Computed values

Task: estimate the DFT (PBEsol) result for the neutral O self-interstitial in orthorhombic TaNbO5 [Pmc21] (28-atom cell).
Answer: maximum displacement of a host atom from its unrelaxed position 0.493 angstrom

Task: estimate the DFT (PBEsol) result for the cubic YCu(110) surface [Pm-3m] (12.1 Å film).
Answer: average nearest-neighbour interatomic distance 2.855 angstrom, film thickness measured between the outermost atomic centers 9.792 angstrom and minimum interatomic distance 2.788 angstrom

Task: estimate the DFT (PBEsol) result for Cd3HgZn2Te6 [P1].
Answer: average distance between Hg and its 4 nearest neighbours 2.816 angstrom

Task: estimate the Stillinger-Weber (force field) result for tetragonal HgZnTe2 [P-4m2].
Answer: bulk modulus K 47 GPa

Q: What does PET-OMat-S (machine-learned potential) give for orthorhombic In2GaAsSb2 [Imm2]?
A: The formation energy from the elements is -0.14 eV/atom.

Q: What does hybrid DFT (HSE06) give for a thin (110)-oriented layer of EuO (europous oxide) (about 9 Å thick, with Gd for the outermost Eu)?
A: The computed VBM–CBM gap is 0.00 eV.

Task: estimate the DFT-LDA result for orthorhombic Zr3CN2 [Immm].
Answer: cell volume per atom 12.0 Å^3/atom

Task: estimate the MACE-MPA-0 (machine-learned potential) result for a Nb-on-Hf substitution in t-hafnium(IV) oxide (1 in 8).
Answer: substitutional energy 2.83 eV